{"compound": "Hg3Cd3SeTe5", "space_group": "Pmm2", "system": "neutral point defect V_Hg (site 3 of 3), supercell size: 24 atoms, reference: pure elements", "method": "LDA", "remark": "doubtful: it includes the strain energy of another functional's geometry", "energy of formation [eV]": 2.17}